DFT results

At the DFT-r2SCAN level, ZrNbMn [I4mm, No. 107] shows an absorption of a small sphere in water (400 to 700 nm) of 13 μm²/μm³ and an absorption of a small sphere in water (700 to 1350 nm) of 3.4 μm²/μm³.